Computed values

[rev-vdW-DF2] Au_1 on bare monoclinic HfO₂(1̄11), before reaction with the surface (remark: the same calculation in r2SCAN+rVV10 missed its lab check): binding energy against the free atom (positive if bound) = 1.14 eV
[PBEsol ΔSCF on r2SCAN+rVV10 geometries] gaseous tris(dimethylamido)aluminium dimer ([Al(NMe2)3]2), Al atom (bonded to 4 N; one of 2 alike), isolated molecule (remark: its lab check passed, but lacked some of these elements): core-level Al 2p3/2 binding-energy shift (relative to Al bonded to 3 Cl in gaseous AlCl3) = -4.19 eV
[r2SCAN on r2SCAN+rVV10 geometries] amorphous Si3N4 with 4.3 NH2 and 4.3 NH per nm², O atom (bonded to Ru, and to Si of the surface) of intact adsorbed RuO4, coverage 0.86 per nm² (remark: one small patch, and a learned potential made the glass; the surface is metastable, as it has a lower form; a bond of the surface opens): Bader charge of O (ground state) = -1.24 e
[PBEsol ΔSCF on r2SCAN+rVV10 geometries] bare Co(0001), surface Co atom (bonded to H and 9 Co, and to P of the adsorbate; 0.1 Å above the adsorbate-free surface's top heavy atom; one of 2 alike) beside reacted PH3 (split into PH2 (on Co) and H (on Co)), coverage 1.19 per nm² (remark: its lab check passed, but had no case like this; other products may be lower; about the mean of a spin-split line): core-level Co 2p3/2 binding-energy shift (relative to the substrate's own line) = -0.05 eV
[transition-state theory on r2SCAN-D4//PBE0-D3(BJ)] the gas-phase reaction GaMe2(OEt) → GaHMe2 + MeCHO (remark: not checked against measurements; the saddle lies below the separated products): log10 of the high-pressure rate constant in s⁻¹ (200 °C) = 0.0, log10 of the high-pressure rate constant in s⁻¹ (300 °C) = 2.3, log10 of the high-pressure rate constant in s⁻¹ (400 °C) = 4.0
[rev-vdW-DF2] *SiI₂N(C(CH₃)(NCH₃))(CH₃) dissociation to *Me-amd + *SiI₂ on the Ni termination of δ-Ni₂Si(100) (unit cell with b < a < c), Me-amd: N,N'-dimethylacetamidinate (remark: this method missed its lab check; the barrier may be too low, as DFT didn't follow the whole path): activation barrier from the adsorbed reactant = 0.21 eV
[DFT (r2SCAN)] GaN, (P_N–Fᵢ) defect complex, net charge +1 e (remark: such values missed their lab check, which had only other elements): initial-state Ga 2p binding-energy shift from the perfect crystal (mean over 2 atoms 2.3 Å from the defect's centre) = 0.63 eV, initial-state Ga 2p binding-energy shift from the perfect crystal (one atom 2.5 Å from the defect's centre) = 0.95 eV, initial-state Ga 2p binding-energy shift from the perfect crystal (one atom 2.8 Å from the defect's centre) = 0.77 eV, initial-state Ga 2p binding-energy shift from the perfect crystal (mean over 2 atoms 3.2 Å from the defect's centre) = 0.34 eV, initial-state Ga 2p binding-energy shift from the perfect crystal (one atom 3.6 Å from the defect's centre) = 0.54 eV
[DD-PBE0 on HSE06 geometries] c-In₂O₃, (Sn_In–V_In) defect complex, charge -1, spin 1/2, on the In site with 6 O at a mean 2.18 Å and the In site with 6 O at a mean 2.19 Å, about C1 symmetry, nucleus: In with 6 O at 2.11 to 2.24 Å, 2.23 Å from the atom with the most spin (remark: this charge is never the stable one; the isotropic part lacks core polarization): isotropic ¹¹⁵In hyperfine coupling a = -141 MHz, axial ¹¹⁵In hyperfine coupling b (A∥ = a + 2b) = 0.58 MHz
[binary-encounter-Bethe (BEB) theory on Hartree-Fock orbitals with an ωB97M-V threshold] gaseous CoI(CO)3, name: tricarbonyliodocobalt (remark: not checked against measurements; its ionization threshold is unsure; Hartree-Fock's electronic state may differ from DFT's; a ground state's spin is unsure): peak total electron-impact ionization cross section = 14.9 Å², electron energy at the peak of the ionization cross section = 81 eV
[hybrid DFT (HSE06)] 4H-SiC (space group P6₃mc, no. 186), Ag_Si, 4H, Si(h) site, neutral charge state, 3 unpaired electrons (remark: from a small supercell, whose images affect the defect strongly): on-site force constant of Ag (softest direction) = 11.5 eV/Å², on-site force constant of Ag (intermediate direction) = 12.0 eV/Å², on-site force constant of Ag (stiffest direction) = 12.0 eV/Å²
[rev-vdW-DF2] sublimation Al2(C7H13N2)2(Me)4(s) → Al2(C7H13N2)2(Me)4(g) (C7H13N2 has SMILES CC(C)[N-]C1=NCCC1), molecular solid, space group: P21/c, formula units per primitive cell: 2 (remark: this method missed its lab check on differences between like compounds; this functional's sublimation energies depend on the pseudopotentials): static sublimation energy (no vibrations) = 146.1 kJ/mol, sublimation enthalpy at 298 K = 140.9 kJ/mol, energy to separate the crystal into unrelaxed molecules = 151.5 kJ/mol, energy change of a free molecule on relaxing from its shape in the crystal = -5.4 kJ/mol
[scalar-relativistic r2SCAN] an isolated pair of neutral He and Tl atoms, lowest electronic state found, positive if the Tl end is positive: dipole moment (2.4 Å apart) = -0.34 D, dipole moment (2.6 Å apart) = -0.22 D, dipole moment (2.8 Å apart) = -0.14 D
[hybrid DFT (HSE06)] Si, (Sn_Si–Zn_Si) defect complex, charge -1, spin 1/2, about C3v symmetry, nucleus: Zn with 3 Si at 2.33 to 2.34 Å and 1 Sn at 2.66 Å, part of the defect, 2.66 Å from the atom with the most spin (remark: the isotropic part lacks core polarization): isotropic ⁶⁷Zn hyperfine coupling a = 7.93 MHz, axial ⁶⁷Zn hyperfine coupling b (A∥ = a + 2b) = 10.1 MHz
[rev-vdW-DF2] bare anatase TiO2(101), ordered monolayer of the sulfonic acid C12H26O3S (R-SO3H → RSO3* + H*, R = dodecyl, H* on a surface anion) (remark: this kind of calculation missed its lab check): packing density with the lowest energy per molecule (out of 2.58, 3.45 and 5.17) = 2.58 molecules/nm²
[HSE06-D3//r2SCAN+rVV10] AlMe3 adsorbed on amorphous InGaZnO4 with 6.9 OH per nm², intact molecule, surface coverage 0.86 nm^-2 (remark: not checked against measurements; one small patch, and a learned potential made the glass; the surface is metastable, as it has a lower form; at best metastable, as a reacted form is lower in r2SCAN+rVV10): adsorption energy (against half a free Al2Me6 molecule) = -1.34 eV
[ωB97X-D3(BJ)] gaseous WCl2(OH)⁺, triplet, cation of: dichloro(hydroxo)tungsten (remark: a ground state's spin is unsure): zero-point energy = 0.413 eV, lowest harmonic wavenumber = 57 cm-1, highest harmonic wavenumber = 3817 cm-1